{"compound": "Os₂B₃", "space_group": "P6₃/mmc", "system": "Mo on the Os site (MoOs), 1 in 16", "method": "r²SCAN", "electronic DOS in a window of about ±0.4 eV centered on the Fermi energy [states/eV per atom]": 0.169}